Calculated properties

We ran r2SCAN+U, by a search for non-collinear orders on Ge1 Li8 Mn3 O9 in P31m and found that its total magnetic moment allowing for noncollinear order is 0.00 μB per formula unit.

We ran r2SCAN+rVV10 on Bi1 O4 Ru1 in P21 and found that its ΔE_f is -1.19 eV atom⁻¹.